Computed values

| compound | space group | case | functional | remark | result |
|---|---|---|---|---|---|
| Ir(111) (clean surface) | - | Cl atom (bonded to 3 Ir of the surface) of reacted SnCl4 (split into Cl3Sn (on Ir) and Cl (on Ir)), adsorbate coverage of 0.98 per nm² | RPBE ΔSCF on r²SCAN+rVV10 geometries | its lab check passed, but had no case like this; other products may be lower | Cl 2p3/2 BE (vs. EF, one-point calibration to experiment) 198.80 eV |
| pair of neutral Be and Au atoms in vacuum | - | b = 0 trajectory on the lowest electronic state found, as a function of relative translational energy | scalar-relativistic CCSD(T) | not checked against measurements | distance of closest approach r0 at E = 1 eV 1.552 angstrom; distance of closest approach r0 at E = 3 eV 1.459 angstrom; distance of closest approach r0 at E = 10 eV 1.280 angstrom; distance of closest approach r0 at E = 30 eV 1.065 angstrom; distance of closest approach r0 at E = 100 eV 0.820 angstrom; distance of closest approach r0 at E = 300 eV 0.598 angstrom |
| β-Si3N4(0001) surface with 6.0 OH groups and 6.0 NH groups per nm² | - | etch step (*N)2(*NH)Si(OH) + HF(g) + H2O(g) → (*N)(*NH)SiF(OH) + *NH + H2O(g) (HF breaking the Si-N back bond (to *N), with H2O as the proton's relay), cell area 1.50 nm² | HSE06-D3(BJ)//r²SCAN+rVV10 | one edge is a state of the slab's back; the surface is metastable, as it has a lower form | theoretical E_gap (thin slab, incl. surface states, before reaction) 5.02 eV; HOMO level of the slab before the etch step (E_vac = 0) -7.26 eV; E_LUMO − E_vac of the slab before reaction -2.24 eV; theoretical thin-slab band gap including surface states after the reaction step and removal of any gaseous product 5.01 eV; E_HOMO − E_vac of the slab (after the step, any gaseous product desorbed) -7.05 eV; slab LUMO energy vs. vacuum after reaction, with any gas-phase product removed -2.04 eV |
| amorphous In-Ga-Zn-O (In:Ga:Zn = 5:1:6) | - | O atom (bonded to 2 In and 2 Zn; to 1 In and 2 Zn without the defect; 2.80 Å from the defect) at interstitial H (charge -1; as H on metal; nearest metals In at 1.8 Å, Zn at 2.2 Å, Zn at 2.5 Å, Zn at 3.2 Å and In at 3.3 Å) | r2SCAN | such values missed their lab check; a learned potential made the glass; usually not the lowest form at this charge | electric quadrupole coupling constant C_Q of the O-17 nucleus 2.85 MHz; EFG asymmetry parameter η 0.72 |
| zinc-blende BAs | - | Ti(B) center, neutral charge state, 1 unpaired electron, off-site Ti, resembling a vacancy–interstitial pair, defect concentration 1 × 10²⁰ cm⁻³ | HSE06 (partly with r²SCAN force constants) + T-matrix and Boltzmann transport | the same calculation in r2SCAN missed its lab check; leaves out scattering by the defect's spin or reorientation; rough, as its electronic state depends on the k-points | κ_lat at 300 K with the defects modeled as pure mass disorder 432 W/(m·K); lattice thermal conductivity at 300 K with defect scattering from force-constant changes only 85.5 W/(m·K) |
| atomic F/Rh(111), clean surface | - | 1.01 adsorbates per nm² | rev-vdW-DF2 | - | shortest F-Rh bond length between adsorbate and surface 2.23 angstrom |
| gas-phase reaction SiCl2 → SiCl + Cl | - | - | CCSD(T)//PBE0-D3(BJ) | - | bond dissociation enthalpy at 298 K 425.9 kJ mol⁻¹ |
| aluminum interstitial in amorphous HfSiO4 | - | charge state +1, EF at midgap, averaged over the lowest-energy site of each cell | r2SCAN | not checked against measurements; a learned potential made the glass | formation energy in the Al-rich limit (bulk Al reference) -0.67 eV; solution energy relative to a free Al atom -4.25 eV |
| 13-cation-layer α-Al2O3(10-10) slab (corundum, R-3c) in vacuum | - | orientation given in the axes of a 4.8 × 4.8 × 13.0 Å cell, both faces clean | r²SCAN+rVV10 | not checked against measurements | average metal–oxygen bond distance for surface O bonded to 2 cations 1.76 angstrom; mean net Bader charge of surface O coordinated to 2 metal atoms -1.63 e; average metal–oxygen bond distance for surface O bonded to 3 cations 1.88 angstrom; mean net Bader charge of surface O coordinated to 3 metal atoms -1.66 e |
| quartz (SiO2) | #154 | Pt(Si) center, net spin moment: 1 μB for charge -3, 0 μB for charge -4 | r2SCAN | one charge is never the lowest (negative U); an unsure charge correction; this method missed its lab check | (3-/4-) level relative to the valence band maximum 6.33 eV; (3-/4-) level's depth below the conduction band minimum 0.28 eV |
| HfO2 + 6.25 at.% Si (cation basis), orthorhombic Pbca, antipolar | - | +3% biaxial strain relative to the polar phase's (001) plane, lowest-energy orientation for this phase, one Hf30Si2O64 SQS cell | r²SCAN+rVV10 | - | crystal volume per cation-sublattice site 33.92 Å³; average biaxial film stress σf (compressive negative) 10.8 GPa |
| InAs (F-43m) with Si on 1.56% of the In sites (2.8×10²⁰ cm⁻³) | - | periodic array of neutral dopants, at the undoped r2SCAN+rVV10 lattice, no spin-orbit coupling | LAK on r²SCAN geometries | the same calculation in HSE06 missed its lab check; the Fermi level is uncertain; the sampled k-points may miss some valleys | Fermi energy referenced to the VBM 1.611 eV; blue shift of the absorption edge 1.103 eV |
| pair of neutral Cs and Bi atoms in vacuum | - | lowest state found, referenced to the free atoms | scalar-relativistic Hartree-Fock | not checked against measurements | interatomic potential at 0.4 Å 9553.9 eV; interatomic potential at 0.45 Å 6745.1 eV; interatomic potential at 0.5 Å 4925.1 eV; interatomic potential at 0.6 Å 2764.7 eV; interatomic potential at 0.7 Å 1628.9 eV; interatomic potential at 0.8 Å 1011.7 eV |
| the gas-phase reaction SiCl3(CH2CH2CH3) + Si(OH)2(OSiH3)2 → Si(OH)(OSiH3)2(OSiCl2(CH2CH2CH3)) + HCl | - | second reactant: a molecular model of a geminal silanol; surface modeled: silica | PBE0-D3(BJ)//ωB97X-D3(BJ) | not checked against measurements; part of the path wasn't followed, so the barrier may be higher | activation enthalpy ΔH‡ at 298 K for the singlet pathway from isolated reactants 45.4 kJ mol⁻¹ |
| thermal ALD cycle MoCl4 / purge / H2 / purge for Mo on Mo(111) | - | doses: 10 Pa for 2 s then 100 Pa for 10 s, with 5 s purges | a mean-field microkinetic model on optB88-vdW//rev-vdW-DF2 (worse than guessing on published processes) | this model missed its lab check; no growth of Mo; that may be false, as this functional puts deposition too far uphill | net per-cycle Mo growth at 100 °C 0.00 atoms/nm²; net per-cycle Mo growth at 200 °C 0.097 atoms/nm² |
| Co(Me-amd)2 adsorbed on Co/Si-terminated CoSi(100) precovered with 6.4 Cl per nm² | - | 1.56 nm² cell, Me-amd: N,N'-dimethylacetamidinate | optB88-vdW//rev-vdW-DF2 | the same calculation in rev-vdW-DF2 missed its lab check on clean surfaces | adsorption energy E_ads (negative = bound) -2.64 eV |
| W | Pm-3n | F migration by the interstitial mechanism, at the highest saddle for diffusion in three dimensions, F next to 5 W | r2SCAN | - | minimum F-W distance 2.01 angstrom; d(F–nearest ideal W site) 1.63 angstrom; F jump distance 1.36 angstrom |
| otherwise H-passivated Si(001)-2×1 surface | - | reaction SiH3* + H* → SiH2* + H2(g) (elimination from an adsorbed fragment; the group's H leaves with the other site's H) at the two atoms of one dimer (Ge-SiH3 and Ge-H), 2.36 nm² supercell | r²SCAN+rVV10 | - | d(H–H) at the TS (bond formed) 0.78 angstrom; TS bond length of the Si–H bond that is cleaved 2.40 angstrom; TS bond length of the Ge–H bond that is cleaved 2.43 angstrom; lower bound on the imaginary mode frequency at the first-order saddle point 263 cm⁻¹ |
| HfO2 (polar orthorhombic Pca2₁) doped with Cd on 9.38% of the cation sublattice and charge-balanced by vacancies on 4.69% of O sites | - | σ = 0, single SQS configuration, Hf29Cd3O61 | r²SCAN+rVV10 | not checked against measurements | theoretical electronic band gap (counting any defect levels) 3.36 eV |
| Si(100)-(2×1), with one H on each dimer atom | - | band of the antisymmetric Hf-Cl stretch of Cl bonded to Hf (2 modes per cell) at the reacting site after the step Si-H* + HfCl4 → Si-HfCl3* + HCl, 1.2 nm² cell | r²SCAN+rVV10 | the product may have lower forms | avg. bond length (stretching bonds) 2.303 angstrom; Cartesian interatomic force constant along the bond 16.1 eV/Å² |
| bare Ru(0001) slab | - | reaction Hf(NO3)4 → HfN4O12* (with its ring open) at a full inhibitor layer of acetic acid (bound by AcOH → C2H3O2* + ½ H2; 7.6 per nm²), supercell area 1.57 nm², p_gas = 10 Pa | transition-state theory on optB88-vdW//r²SCAN+rVV10 | not checked against measurements; an inhibitor lifts off the surface, over an unknown barrier; includes a rearrangement of the surface; the adsorbed precursor is ionized, so this holds only at about one per cell; the inhibitors move aside, over an unknown barrier; with estimated vibrations | Arrhenius activation energy of the reaction from the adsorbed state at 250 °C 0.42 eV; common logarithm of the forward reaction rate coefficient (per second, from the adsorbed state) at 250 °C 7.9 |
| pair of neutral Cu and Bi atoms in vacuum | - | most stable electronic state found within the spin-unrestricted approach | scalar-relativistic r²SCAN | - | ⟨S²⟩(R = 0.35 Å) 3.03; ⟨S²⟩(R = 0.4 Å) 3.02; ⟨S²⟩(R = 0.45 Å) 0.00; ⟨S²⟩(R = 0.5 Å) 0.00; ⟨S²⟩(R = 0.6 Å) 0.00; ⟨S²⟩(R = 0.7 Å) 0.00 |
| the gas-phase dissociative ionization e⁻ + Sn(CH2tBu)Cl3 → Sn(CH2tBu)Cl2⁺ + Cl + 2 e⁻ | - | - | B2GP-PLYP-D3(BJ)//ωB97X-D3(BJ) | not checked against measurements | thermochemical threshold Eth(0 K) 11.04 eV |
| an α-In2Se3-type monolayer of In2S3 | - | uniform polarization reversal at fixed lattice, starting with the fourfold metal below and sixfold above, s is the path length over all atoms | r²SCAN+rVV10 | not checked against measurements | height of the middle anion above the metals' mean at s = 5.43 Å -0.38 Å |